Calculated properties

| formula | symmetry | case | theory | remark | result |
|---|---|---|---|---|---|
| ZrS2(001) | Fd-3m, No. 227 | 7.7 Å thick film | MS-B86bl | - | electron affinity 4.86 eV |
| NaAsS2 | C2/c | (001) surface, 11.0 Å film | vdW-DF2 | doubtful: it includes the strain energy of another functional's geometry | surface energy 0.18 J/m² |